Calculated properties

Mg₂YCu₂Ge₂ (space group R-3m), Ge-site Sb (Sb_Ge), 1 out of 8 | LDA (remark: doubtful: it includes the strain energy of another functional's geometry) | energy of substitution 0.60 eV
NbPd₆Zn (space group P4/mmm) | HISS | calculated band gap 0.00 eV
Cs₃Cl₂Br (space group P-3m1) | SCAN (remark: doubtful: it includes the strain energy of another functional's geometry) | heat of formation -2.19 eV per atom
Zr₂TiGa₂(101) surface (space group P4/mbm), 5.0 Å thick layer | PET-OMat-S (machine-learned potential) | surface energy γ 1.73 J m⁻²
AlInSe₅ (space group Cc) | HSE06+D3 | calculated band gap 2.29 eV
Ga₂AlSb₃ (space group P6₃mc) | HSE06 | calculated maximum gap around the Fermi energy 0.936 eV | calculated E_gap (HOMO-LUMO) 0.936 eV
CdBeHg₂Te₄ (space group I-42m) | PBEsol | second-order elastic constant C33 59.07 GPa | second-order elastic constant C44 25.07 GPa | maximum phonon frequency at Γ (simulation cell) 425.3 cm-1 | mixing enthalpy with respect to I-42m CdHg₃Te₄ and I-42m CdBe₃Te₄ 5.037 meV/atom | VRH Poisson's ratio 0.325 | isotropic aggregate VP 3.176 km s⁻¹
V8Ir (space group I4/mmm), (100) surface, 13.3 Å film | r2SCAN | N(E) within ~0.2 eV of EF 1.091 states/eV per atom
Ti₂Co (space group Fd-3m), Ti-site Nb (Nb_Ti) (6-fold site), 1 out of 16 | r2SCAN | N(E) within ~0.4 eV of EF 1.071 states/eV per atom
ScZrGe (space group P4/nmm) | r2SCAN+rVV10 (remark: doubtful: it includes the strain energy of another functional's geometry) | heat of formation -0.78 eV per atom
Zr6Ni2Si5Ge (space group P1), far pair | HSE12s | N(E) within ~0.4 eV of EF 0.368 states/eV per atom
Na₂MnZrSe₄ (space group P2/m), neutral Zr self-interstitial (Zrᵢ), supercell size: 32 atoms | HSE06 (remark: not the ground state; doubtful: differences from other cells or methods may come from unequal k-meshes, smearings or other settings) | calculated maximum gap around the Fermi energy 0.220 eV | calculated E_gap (HOMO-LUMO) 0.220 eV | total spin magnetic moment of the cell 18 μB | largest on-site spin moment 4.504 μB
V2WTa2C5 (space group R3m), neutral W-on-Ta antisite (site 1 of 2), 40-atom cell, from the pure elements | PBEsol (remark: doubtful: the cells may differ in a second way, such as a distortion that only some of them made, so their differences needn't come from the stated change) | E_form 1.46 eV
Ni₂V₂O₇ (space group C2/m) | LDA | largest on-site spin moment 1.485 μB
Mg3Y2CuAu (space group Amm2) | rMS-RPBEl | cell volume per atom 23.8 Å³/atom
Ta₂VCo₃ (space group P6₃/mmc) | GAM | heat of formation -0.13 eV per atom